Calculated properties

Calculations on gaseous Mn(OH)(CO)3⁺ (sextet, cation of: tricarbonyl(hydroxo)manganese) with ωB97X-D3(BJ) yield a Hirshfeld charge on the Mn atom of 0.47 e, a Hirshfeld charge on the hydroxo ligand of -0.21 e, a least positive Hirshfeld charge on one carbonyl ligand of 0.24 e, a most positive Hirshfeld charge on one carbonyl ligand of 0.25 e, a Hirshfeld spin population on the Mn atom of 4.49 and a Hirshfeld spin population on the hydroxo ligand of 0.26.
Calculations on gaseous MnBr2 (name: manganese dibromide) with ωB97X-D3(BJ) yield a Hirshfeld charge on the Mn atom of 0.51 e, a Hirshfeld charge on each Br atom of -0.26 e, a Hirshfeld spin population on the Mn atom of 4.76 and a Hirshfeld spin population on each Br atom of 0.12.
Calculations on gaseous MnOCl2⁺ (quintet, rearranged, cation of: dichlorooxomanganese) with ωB97X-D3(BJ) yield a Hirshfeld charge on the Mn atom of 0.77 e, a Hirshfeld charge on the O atom of -0.10 e, a least positive Hirshfeld charge on one Cl atom of 0.00 e, a most positive Hirshfeld charge on one Cl atom of 0.33 e, a Hirshfeld spin population on the Mn atom of 4.00 and a Hirshfeld spin population on the O atom of -0.09.
With ωB97X-D3(BJ), we obtain for gaseous MnO2Cl⁺ (doublet, cation of: chlorodioxomanganese) a Hirshfeld charge on the Mn atom of 0.79 e, a Hirshfeld charge on each O atom of 0.02 e, a Hirshfeld charge on the Cl atom of 0.17 e, a Hirshfeld spin population on the Mn atom of 2.16, a Hirshfeld spin population on each O atom of -0.62 and a Hirshfeld spin population on the Cl atom of 0.09.
With ωB97X-D3(BJ), we obtain for gaseous Mn(MeCp)(CO)3 (name: tricarbonyl(methylcyclopentadienyl)manganese) a Hirshfeld charge on the Mn atom of 0.01 e, a Hirshfeld charge on the methylcyclopentadienyl ligand of 0.11 e and a Hirshfeld charge on each carbonyl ligand of -0.04 e.
With ωB97X-D3(BJ), we obtain for gaseous MnO(OH)2⁻ (quintet, anion of: dihydroxooxomanganese) a Hirshfeld charge on the Mn atom of 0.33 e, a Hirshfeld charge on the lone O on the central Mn of -0.59 e, a least positive Hirshfeld charge on one hydroxo ligand of -0.39 e, a most positive Hirshfeld charge on one hydroxo ligand of -0.34 e, a Hirshfeld spin population on the Mn atom of 3.75 and a Hirshfeld spin population on the lone O on the central Mn of 0.07.
Calculations on gaseous MnH(CO)⁻ (quartet, anion of: carbonylhydridomanganese) with ωB97X-D3(BJ) yield a Hirshfeld charge on the Mn atom of -0.30 e, a Hirshfeld charge on the H atom of -0.26 e, a Hirshfeld charge on the carbonyl ligand of -0.44 e, a Hirshfeld spin population on the Mn atom of 3.59, a Hirshfeld spin population on the H atom of -0.01 and a Hirshfeld spin population on the carbonyl ligand of -0.58.
Calculations on gaseous MnCl(CO)4⁺ (sextet, cation of: tetracarbonylchloromanganese) with ωB97X-D3(BJ) yield a Hirshfeld charge on the Mn atom of 0.38 e, a Hirshfeld charge on the Cl atom of -0.23 e, a least positive Hirshfeld charge on one carbonyl ligand of 0.19 e, a most positive Hirshfeld charge on one carbonyl ligand of 0.23 e, a Hirshfeld spin population on the Mn atom of 4.53 and a Hirshfeld spin population on the Cl atom of 0.21.
With ωB97X-D3(BJ), we obtain for gaseous MnCl2⁺ (quintet, cation of: manganese dichloride) a Hirshfeld charge on the Mn atom of 0.84 e, a Hirshfeld charge on each Cl atom of 0.08 e, a Hirshfeld spin population on the Mn atom of 4.12 and a Hirshfeld spin population on each Cl atom of -0.06.
With ωB97X-D3(BJ), we obtain for gaseous Mn(O2CH)⁺ (sextet, cation of: (formato)manganese) a Hirshfeld charge on the Mn atom of 1.08 e, a Hirshfeld charge on the formato ligand of -0.08 e, a Hirshfeld spin population on the Mn atom of 4.77 and a Hirshfeld spin population on the formato ligand of 0.23.
With ωB97X-D3(BJ), we obtain for gaseous MnCp(OH)⁺ (quintet, cation of: (cyclopentadienyl)(hydroxo)manganese) a Hirshfeld charge on the Mn atom of 0.64 e, a Hirshfeld charge on the cyclopentadienyl ligand of 0.48 e, a Hirshfeld charge on the hydroxo ligand of -0.12 e, a Hirshfeld spin population on the Mn atom of 4.01, a Hirshfeld spin population on the cyclopentadienyl ligand of -0.16 and a Hirshfeld spin population on the hydroxo ligand of 0.16.
Calculations on gaseous MnI(CO)5⁻ (doublet, anion of: pentacarbonyliodomanganese) with ωB97X-D3(BJ) yield a Hirshfeld charge on the Mn atom of -0.12 e, a Hirshfeld charge on the I atom of -0.52 e, a least positive Hirshfeld charge on one carbonyl ligand of -0.14 e, a most positive Hirshfeld charge on one carbonyl ligand of -0.06 e, a Hirshfeld spin population on the Mn atom of 0.51 and a Hirshfeld spin population on the I atom of 0.27.
Calculations on gaseous MnCl3⁻ (sextet, anion of: manganese trichloride) with ωB97X-D3(BJ) yield a Hirshfeld charge on the Mn atom of 0.28 e, a Hirshfeld charge on each Cl atom of -0.43 e, a Hirshfeld spin population on the Mn atom of 4.65 and a Hirshfeld spin population on each Cl atom of 0.12.
Calculations on gaseous Mn(CO)4 (name: tetracarbonylmanganese) with ωB97X-D3(BJ) (remark: a ground state's spin is unsure) yield a Hirshfeld charge on the Mn atom of 0.02 e, a Hirshfeld charge on each carbonyl ligand of -0.01 e, a Hirshfeld spin population on the Mn atom of 1.13 and a Hirshfeld spin population on each carbonyl ligand of -0.03.
Calculations on gaseous MnF4 (name: manganese tetrafluoride) with ωB97X-D3(BJ) yield a Hirshfeld charge on the Mn atom of 0.71 e, a least positive Hirshfeld charge on one F atom of -0.21 e, a most positive Hirshfeld charge on one F atom of -0.15 e, a Hirshfeld spin population on the Mn atom of 2.62, a lowest Hirshfeld spin population on one F atom of 0.06 and a highest Hirshfeld spin population on one F atom of 0.12.
Calculations on gaseous MnCpF⁻ (septet, anion of: (cyclopentadienyl)fluoromanganese) with ωB97X-D3(BJ) (remark: a ground state's spin is unsure; the ion may have a lower form) yield a Hirshfeld charge on the Mn atom of 0.04 e, a Hirshfeld charge on the cyclopentadienyl ligand of -0.59 e, a Hirshfeld charge on the F atom of -0.45 e, a Hirshfeld spin population on the Mn atom of 5.55, a Hirshfeld spin population on the cyclopentadienyl ligand of 0.31 and a Hirshfeld spin population on the F atom of 0.14.